Q: What does HSE06 on r²SCAN geometries give for an In atom (bonded to 5 O at 2.00 to 2.64 Å) in reduced-density amorphous InGaZnO4 (ρ = 5.24 g cm⁻³) (defect-free, quenched sample 3) (remark: such values missed their lab check, which had only other elements; a learned potential made the glass)?
A: The QCC C_Q for In-115 is 376 MHz.